Calculated properties

compound; space group; functional; remark; result
CdMgPtSb; F-43m; PET-OMAD-S (machine-learned potential); doubtful: the cell is unstable against strain in DFT; "elastic stiffness constant C11 65.81 GPa; elastic stiffness constant C12 100.6 GPa; elastic stiffness constant C44 -55.02 GPa"
CaIrSn3; #107; PET-OMat-S (machine-learned potential); -; "elastic stiffness constant C11 85.96 GPa; elastic stiffness constant C12 51.68 GPa; elastic stiffness constant C13 60.11 GPa; elastic stiffness constant C33 91.51 GPa; elastic stiffness constant C44 -0.99 GPa"
Ba3OSe2; #164; SevenNet-0 (machine-learned potential); -; "elastic stiffness constant C11 53.78 GPa; elastic stiffness constant C12 50.53 GPa; elastic stiffness constant C13 29.10 GPa; elastic stiffness constant C33 55.51 GPa; elastic stiffness constant C44 20.91 GPa"
AgCu; #194; PET-OMat-S (machine-learned potential); doubtful: the cell is unstable against strain in DFT; "elastic stiffness constant C11 75.95 GPa; elastic stiffness constant C12 102.9 GPa; elastic stiffness constant C13 65.41 GPa; elastic stiffness constant C33 131.4 GPa; elastic stiffness constant C44 30.61 GPa"
VPd2Al; #225; SevenNet-0 (machine-learned potential); not the ground state; "elastic stiffness constant C11 140.4 GPa; elastic stiffness constant C12 178.4 GPa; elastic stiffness constant C44 39.65 GPa"
SrTiIrIn; #216; PET-OMat-S (machine-learned potential); doubtful: the cell is unstable against strain in DFT; "elastic stiffness constant C11 124.6 GPa; elastic stiffness constant C12 85.59 GPa; elastic stiffness constant C44 -23.98 GPa"
AuAgZnIn; #216; PET-OMAD-S (machine-learned potential); -; "elastic stiffness constant C11 90.65 GPa; elastic stiffness constant C12 99.08 GPa; elastic stiffness constant C44 12.23 GPa"
KIn3As2Te2; #115; DFT-PBEsol; doubtful: the cell is unstable against strain in DFT; "elastic stiffness constant C11 59.87 GPa; elastic stiffness constant C12 11.03 GPa; elastic stiffness constant C13 24.85 GPa; elastic stiffness constant C33 55.61 GPa; elastic stiffness constant C44 -42.64 GPa"
ZnHfO3; #148; SevenNet-l3i5 (machine-learned potential); -; "elastic stiffness constant C11 260.9 GPa; elastic stiffness constant C12 143.8 GPa; elastic stiffness constant C13 80.56 GPa; elastic stiffness constant C33 180.6 GPa; elastic stiffness constant C44 3.56 GPa"
InB4P3As2; #119; GFN1-xTB (tight binding); -; "elastic stiffness constant C11 240.4 GPa; elastic stiffness constant C12 29.10 GPa; elastic stiffness constant C13 73.35 GPa; elastic stiffness constant C33 252.8 GPa; elastic stiffness constant C44 -343.7 GPa"
K2TlTaSe4; I-42m; MACE-MPA-0 (machine-learned potential); -; "elastic stiffness constant C11 32.38 GPa; elastic stiffness constant C12 7.91 GPa; elastic stiffness constant C13 6.60 GPa; elastic stiffness constant C33 33.89 GPa; elastic stiffness constant C44 -3.52 GPa"
ScNbGa; #129; MACE-MPA-0 (machine-learned potential); -; "elastic stiffness constant C11 102.4 GPa; elastic stiffness constant C12 140.4 GPa; elastic stiffness constant C13 51.26 GPa; elastic stiffness constant C33 151.9 GPa; elastic stiffness constant C44 50.46 GPa"